tetragonal Sr$_{2}$HfTiO$_{6}$ in P4/mbm, #127; r2SCAN (remark: doubtful: it includes the strain energy of another functional's geometry); relative energy vs. I4/m ordering: -0.263 meV per atom
tetragonal Sr$_{2}$ZrSnO$_{6}$ in P4/mcc, #124; PBEsol; relative energy vs. I4/m ordering: 7.717 meV per atom
tetragonal Sr$_{2}$HfSnO$_{6}$ in P4/mcc, #124; PBE0 (remark: doubtful: it includes the strain energy of another functional's geometry); relative energy vs. I4/m ordering: 5.785 meV per atom
Sr2HfRuO6 in P4/mcc; LAK (remark: doubtful: it includes the strain energy of another functional's geometry); relative energy vs. I4/m ordering: 49.91 meV per atom